First-principles data

Compound  Space group  Case  Method  Remark  Result
C4 Ta1 Tc4 Zr3  Pma2  (001) surface  PBEsol  -  surface energy 1.90 J m-2
Au1 Ir1 O4  R-3m  -  r2SCAN+rVV10  -  calculated band-gap energy 0.00 eV
TaPt2B  Pnma  -  r2SCAN  -  density ρ 17.81 g/cm^3; decomposition energy ΔE_d (compound minus competing phases) 178 meV atom⁻¹; atomization energy per atom 6.92 eV atom⁻¹; total DOS at the Fermi energy 0.12 per eV per atom
Cr2 Zn1  P-3m1  double counting: fixed, kelvin: 600  PBEsol+DMFT at 600 K with a fixed double counting, paramagnetic  -  DMFT gap in the paramagnetic phase 0.0 eV; DMFT mass enhancement 1.40; γ_DMFT per f.u. 4.0 mJ/(mol K²); maximum persistent local moment μ_loc (one Cartesian component, paramagnetic DMFT) 0.30 μB; largest instantaneous local magnetic moment along one axis from DMFT 2.16 μB
Al2SeF4  Cmmm  -  r2SCAN+rVV10  -  calculated band-gap energy 1.89 eV
Al2 Ni1 O6 Si1  R3  (11-26) surface  r2SCAN  may be polar  surface energy 1.88 J m-2
Cs7KTl4Mn4Br12Cl12  Cm  -  r2SCAN+rVV10  -  mean atomic volume 32.0 A^3/atom
Cu1 Ni2  P-3m1  (01-12) surface  r2SCAN  -  vacuum work function 4.55 eV
B2 S2 Se1  Cc  -  r2SCAN+rVV10  -  enthalpy of formation -0.30 eV atom⁻¹
GeV2S5  P-4m2  -  r2SCAN+rVV10  -  enthalpy of formation -0.91 eV atom⁻¹
Au3 La1 Ni2 Sb4  Amm2  -  r2SCAN+rVV10  -  enthalpy of formation -0.20 eV atom⁻¹
FeIrO3  P63/mmc  -  r2SCAN  -  stabilization energy of the most stable spin configuration found, collinear or not, relative to the trial's own configuration 15.3 meV per magnetic atom; stabilisation energy of non-collinear magnetic order at fixed crystal structure 22.8 meV per magnetic atom; angle between the nearest non-collinear spins 120 deg; noncollinear stabilization energy relative to the most stable collinear configuration 15.3 meV per magnetic atom; energy gain of noncoplanar order over the lowest coplanar or collinear state 0.0 meV per magnetic atom; energy of the FM state above the lowest magnetic order (collinear or noncollinear) 275 meV per magnetic atom
Br6 Ge1 Hg1 Mo1  C2/m  -  r2SCAN+rVV10  -  enthalpy of formation -0.62 eV atom⁻¹
Al1 B1 O4 V1  Imma  (013) surface  r2SCAN  may be polar  surface energy 0.90 J m-2
ZrReSi  P-62m  (11-21) surface  RPBE  -  DFT-RPBE adsorption energy E_ads of O -1.91 eV
Al2 C1  P-3m1  -  r2SCAN  -  density ρ 2.79 g/cm^3; decomposition energy ΔE_d (compound minus competing phases) 58 meV atom⁻¹; atomization energy per atom 5.05 eV atom⁻¹; total DOS at the Fermi energy 0.09 per eV per atom